Calculated properties

## cubic HfPdSn (110)/tetragonal CuInS2 (110) heterojunction
r2SCAN+rVV10 with HSE06 band edges results
valence offset (film less substrate): 0.663 eV
conduction offset (film less substrate): 0.0556 eV